DFT results

Ag3 Ni5 in #65 / N12 / net moment 0.21 μB per atom
B4 Co2 Ta1(001) surface in #71, 6.2 Å film / PBEsol / work function 5.10 eV